Simulation summary

[DFT (r2SCAN)] europium aluminum germanide EuAl2Ge (Pnma, No. 62), (001) facet, Al termination above EuGe: site-projected magnetic moment of the outermost Eu atoms = 6.84 μB